| Crystal | Space group | System | Theory | E_CBM − E_CBM(GaAs) for the most stable facet in HSE06 [eV] | HSE06 valence band offset (hole barrier) from GaAs at the most stable surface [eV] | HSE06 limiting barrier height for carriers from GaAs [eV] |
|---|---|---|---|---|---|---|
| ThW2O8 | I4/m | (101) surface, against: GaAs | band alignment (HSE06, as a correction to r²SCAN+rVV10) | -0.67 | 4.66 | -0.67 |